{"compound": "Sc₆GeSe₅", "space_group": "No. 12", "method": "r2SCAN+rVV10", "elongation ratio of the Wulff shape": 1, "Wulff shape flatness": 1.004, "weighted surface energy of the Wulff shape [J m⁻²]": 0.77, "energy of formation of a 5 nm nanocrystal [eV/atom]": -1.603, "sphericity of the equilibrium crystal shape": 0.81}
{"compound": "Sc3UN4", "space_group": "I4/mmm", "method": "DFT-r2SCAN", "elongation ratio of the Wulff shape": 1.07, "Wulff shape flatness": 1, "weighted surface energy of the Wulff shape [J m⁻²]": 1.26, "energy of formation of a 5 nm nanocrystal [eV/atom]": -1.823}
{"compound": "Zr5CuSb3", "space_group": "P63/mcm", "method": "r2SCAN+rVV10", "elongation ratio of the Wulff shape": 1.11, "Wulff shape flatness": 1, "fraction of the Wulff shape covered by the predominant {hkl} family [%]": 53, "weighted surface energy of the Wulff shape [J m⁻²]": 1.59, "energy of formation of a 5 nm nanocrystal [eV/atom]": -0.540, "sphericity of the equilibrium crystal shape": 0.93}
{"compound": "Ti₆In₂O", "space_group": "No. 12", "method": "DFT-r2SCAN", "elongation ratio of the Wulff shape": 1.11, "Wulff shape flatness": 1.003, "fraction of the Wulff shape covered by the predominant {hkl} family [%]": 23, "weighted surface energy of the Wulff shape [J m⁻²]": 1.67, "energy of formation of a 5 nm nanocrystal [eV/atom]": -0.621, "sphericity of the equilibrium crystal shape": 0.92}
{"compound": "ThTa2O7", "space_group": "C2/m", "method": "DFT-r2SCAN", "elongation ratio of the Wulff shape": 1.203, "Wulff shape flatness": 1.16, "fraction of the Wulff shape covered by the predominant {hkl} family [%]": 34, "weighted surface energy of the Wulff shape [J m⁻²]": 1.00, "energy of formation of a 5 nm nanocrystal [eV/atom]": -3.334, "sphericity of the equilibrium crystal shape": 0.89}
{"compound": "Ti2Ga", "space_group": "P63/mmc", "method": "DFT-r2SCAN", "elongation ratio of the Wulff shape": 1, "Wulff shape flatness": 1.05, "fraction of the Wulff shape covered by the predominant {hkl} family [%]": 52, "weighted surface energy of the Wulff shape [J m⁻²]": 1.88, "energy of formation of a 5 nm nanocrystal [eV/atom]": -0.219, "sphericity of the equilibrium crystal shape": 0.94}
{"compound": "Gd₃GaO", "space_group": "No. 221", "method": "DFT-r2SCAN", "elongation ratio of the Wulff shape": 1, "Wulff shape flatness": 1, "fraction of the Wulff shape covered by the predominant {hkl} family [%]": 35, "weighted surface energy of the Wulff shape [J m⁻²]": 1.057, "energy of formation of a 5 nm nanocrystal [eV/atom]": -1.303, "sphericity of the equilibrium crystal shape": 0.96}
{"compound": "HfBeSi", "space_group": "No. 194", "method": "DFT-r2SCAN", "elongation ratio of the Wulff shape": 1, "Wulff shape flatness": 1.049, "weighted surface energy of the Wulff shape [J m⁻²]": 2.15, "energy of formation of a 5 nm nanocrystal [eV/atom]": -0.442, "sphericity of the equilibrium crystal shape": 0.93}
{"compound": "ordered Hf₀.₅Ti₀.₅N", "space_group": "No. 123", "method": "DFT-r2SCAN", "elongation ratio of the Wulff shape": 1.05, "Wulff shape flatness": 1, "weighted surface energy of the Wulff shape [J m⁻²]": 1.583, "energy of formation of a 5 nm nanocrystal [eV/atom]": -1.728, "sphericity of the equilibrium crystal shape": 0.81}
{"compound": "barium orthogermanate (Ba₂GeO₄)", "space_group": "No. 33", "method": "DFT-r2SCAN", "elongation ratio of the Wulff shape": 1.042, "weighted surface energy of the Wulff shape [J m⁻²]": 0.78}
{"compound": "TiCrAs2", "space_group": "P-3m1", "method": "DFT-r2SCAN", "elongation ratio of the Wulff shape": 1.06, "Wulff shape flatness": 1, "fraction of the Wulff shape covered by the predominant {hkl} family [%]": 38, "weighted surface energy of the Wulff shape [J m⁻²]": 1.22, "energy of formation of a 5 nm nanocrystal [eV/atom]": -0.567, "sphericity of the equilibrium crystal shape": 0.93}
{"compound": "Co₂CuSnGe", "space_group": "No. 51", "method": "r2SCAN+rVV10", "elongation ratio of the Wulff shape": 1.04, "Wulff shape flatness": 1.103, "weighted surface energy of the Wulff shape [J m⁻²]": 1.64, "energy of formation of a 5 nm nanocrystal [eV/atom]": 0.157}
{"compound": "CaCuSi₂", "space_group": "No. 11", "method": "DFT-r2SCAN", "elongation ratio of the Wulff shape": 1.13, "Wulff shape flatness": 1.19, "fraction of the Wulff shape covered by the predominant {hkl} family [%]": 36, "weighted surface energy of the Wulff shape [J m⁻²]": 1.01, "energy of formation of a 5 nm nanocrystal [eV/atom]": -0.286, "sphericity of the equilibrium crystal shape": 0.92}
{"compound": "Zn₂SnS₄", "space_group": "No. 121", "method": "r2SCAN+rVV10", "elongation ratio of the Wulff shape": 1.21, "Wulff shape flatness": 1, "weighted surface energy of the Wulff shape [J m⁻²]": 0.53, "energy of formation of a 5 nm nanocrystal [eV/atom]": -0.630, "sphericity of the equilibrium crystal shape": 0.87}
{"compound": "LaAsSe", "space_group": "No. 62", "method": "DFT-r2SCAN", "elongation ratio of the Wulff shape": 1.01, "Wulff shape flatness": 1.55, "fraction of the Wulff shape covered by the predominant {hkl} family [%]": 57, "weighted surface energy of the Wulff shape [J m⁻²]": 0.563, "energy of formation of a 5 nm nanocrystal [eV/atom]": -1.654, "sphericity of the equilibrium crystal shape": 0.86}
{"compound": "CaCuP", "space_group": "P63/mmc", "method": "r2SCAN+rVV10", "elongation ratio of the Wulff shape": 1, "Wulff shape flatness": 1.05, "weighted surface energy of the Wulff shape [J m⁻²]": 1.229, "energy of formation of a 5 nm nanocrystal [eV/atom]": -0.824, "sphericity of the equilibrium crystal shape": 0.96}
{"compound": "Sc2FeSi2", "space_group": "C2/m", "method": "DFT-r2SCAN", "elongation ratio of the Wulff shape": 1.16, "Wulff shape flatness": 1.167, "fraction of the Wulff shape covered by the predominant {hkl} family [%]": 23, "weighted surface energy of the Wulff shape [J m⁻²]": 1.58, "energy of formation of a 5 nm nanocrystal [eV/atom]": -0.511, "sphericity of the equilibrium crystal shape": 0.92}
{"compound": "BaSr₅O₆", "space_group": "No. 12", "method": "DFT-r2SCAN", "elongation ratio of the Wulff shape": 1, "Wulff shape flatness": 1.001, "fraction of the Wulff shape covered by the predominant {hkl} family [%]": 67, "weighted surface energy of the Wulff shape [J m⁻²]": 0.56, "energy of formation of a 5 nm nanocrystal [eV/atom]": -2.831, "sphericity of the equilibrium crystal shape": 0.81}
{"compound": "magnesium germanium arsenide (MgGeAs₂)", "space_group": "No. 122", "method": "r2SCAN+rVV10", "elongation ratio of the Wulff shape": 1, "Wulff shape flatness": 1.03, "fraction of the Wulff shape covered by the predominant {hkl} family [%]": 45, "weighted surface energy of the Wulff shape [J m⁻²]": 0.82, "energy of formation of a 5 nm nanocrystal [eV/atom]": -0.187, "sphericity of the equilibrium crystal shape": 0.94}
{"compound": "Ca₂PuRu₂", "space_group": "No. 15", "method": "DFT-r2SCAN", "elongation ratio of the Wulff shape": 1.26, "Wulff shape flatness": 1.04, "fraction of the Wulff shape covered by the predominant {hkl} family [%]": 14.3, "weighted surface energy of the Wulff shape [J m⁻²]": 0.97, "energy of formation of a 5 nm nanocrystal [eV/atom]": 0.036, "sphericity of the equilibrium crystal shape": 0.95}
{"compound": "Nb3B2", "space_group": "P4/mbm", "method": "r2SCAN+rVV10", "elongation ratio of the Wulff shape": 1, "Wulff shape flatness": 1.04, "fraction of the Wulff shape covered by the predominant {hkl} family [%]": 34.4, "weighted surface energy of the Wulff shape [J m⁻²]": 3.45, "energy of formation of a 5 nm nanocrystal [eV/atom]": -0.389, "sphericity of the equilibrium crystal shape": 0.97}
{"compound": "Sr₂Ta₅O₉", "space_group": "No. 123", "method": "DFT-r2SCAN", "elongation ratio of the Wulff shape": 1, "Wulff shape flatness": 1.148, "fraction of the Wulff shape covered by the predominant {hkl} family [%]": 31, "weighted surface energy of the Wulff shape [J m⁻²]": 1.47, "energy of formation of a 5 nm nanocrystal [eV/atom]": -2.653, "sphericity of the equilibrium crystal shape": 0.90}
{"compound": "Mg₂Sc₃TiS₈", "space_group": "No. 166", "method": "DFT-r2SCAN", "remark": "with most of the surface rearranged", "elongation ratio of the Wulff shape": 1.02, "Wulff shape flatness": 1, "weighted surface energy of the Wulff shape [J m⁻²]": 0.73, "energy of formation of a 5 nm nanocrystal [eV/atom]": -1.808}
{"compound": "Nb₄CoSi", "space_group": "No. 124", "method": "DFT-r2SCAN", "elongation ratio of the Wulff shape": 1, "Wulff shape flatness": 1.03, "weighted surface energy of the Wulff shape [J m⁻²]": 2.586, "energy of formation of a 5 nm nanocrystal [eV/atom]": -0.032, "sphericity of the equilibrium crystal shape": 0.97}
{"compound": "EuAg₄Ga", "space_group": "No. 65", "method": "DFT-r2SCAN", "elongation ratio of the Wulff shape": 1.08, "Wulff shape flatness": 1.07, "fraction of the Wulff shape covered by the predominant {hkl} family [%]": 36, "weighted surface energy of the Wulff shape [J m⁻²]": 0.895, "energy of formation of a 5 nm nanocrystal [eV/atom]": -0.080, "sphericity of the equilibrium crystal shape": 0.96}
{"compound": "Cs₃As₂Cl₉", "space_group": "No. 164", "method": "r2SCAN+rVV10", "elongation ratio of the Wulff shape": 1, "Wulff shape flatness": 1.3, "fraction of the Wulff shape covered by the predominant {hkl} family [%]": 43, "weighted surface energy of the Wulff shape [J m⁻²]": 0.20, "energy of formation of a 5 nm nanocrystal [eV/atom]": -1.558, "contribution of {0001} to the surface area of the equilibrium crystal shape (ECS) [%]": 34.7}
{"compound": "TiSe₅", "space_group": "No. 63", "method": "rev-vdW-DF2", "elongation ratio of the Wulff shape": 1.29, "Wulff shape flatness": 2.87, "fraction of the Wulff shape covered by the predominant {hkl} family [%]": 57, "weighted surface energy of the Wulff shape [J m⁻²]": 0.29, "energy of formation of a 5 nm nanocrystal [eV/atom]": -0.513, "sphericity of the equilibrium crystal shape": 0.73}
{"compound": "SrGe4O9", "space_group": "P321", "method": "DFT-r2SCAN", "elongation ratio of the Wulff shape": 1, "Wulff shape flatness": 1.39, "fraction of the Wulff shape covered by the predominant {hkl} family [%]": 83, "weighted surface energy of the Wulff shape [J m⁻²]": 0.913, "energy of formation of a 5 nm nanocrystal [eV/atom]": -1.979, "sphericity of the equilibrium crystal shape": 0.90}
{"compound": "CaMnSe₂", "space_group": "No. 166", "method": "r2SCAN+rVV10", "elongation ratio of the Wulff shape": 1, "Wulff shape flatness": 1.01, "fraction of the Wulff shape covered by the predominant {hkl} family [%]": 98, "weighted surface energy of the Wulff shape [J m⁻²]": 0.52, "energy of formation of a 5 nm nanocrystal [eV/atom]": -1.471, "sphericity of the equilibrium crystal shape": 0.81}
{"compound": "Sc₅CO₅", "space_group": "No. 12", "method": "DFT-r2SCAN", "elongation ratio of the Wulff shape": 1.06, "Wulff shape flatness": 1.03, "fraction of the Wulff shape covered by the predominant {hkl} family [%]": 32, "weighted surface energy of the Wulff shape [J m⁻²]": 1.19, "energy of formation of a 5 nm nanocrystal [eV/atom]": -2.964, "sphericity of the equilibrium crystal shape": 0.83}
{"compound": "Nb₃P", "space_group": "No. 86", "method": "DFT-r2SCAN", "elongation ratio of the Wulff shape": 1.09, "Wulff shape flatness": 1, "fraction of the Wulff shape covered by the predominant {hkl} family [%]": 33, "weighted surface energy of the Wulff shape [J m⁻²]": 2.25, "energy of formation of a 5 nm nanocrystal [eV/atom]": -0.438, "sphericity of the equilibrium crystal shape": 0.96}
{"compound": "Ni7PdSi8", "space_group": "P-1", "method": "DFT-r2SCAN", "elongation ratio of the Wulff shape": 1.11, "Wulff shape flatness": 1.05, "weighted surface energy of the Wulff shape [J m⁻²]": 1.73, "energy of formation of a 5 nm nanocrystal [eV/atom]": -0.295, "sphericity of the equilibrium crystal shape": 0.95}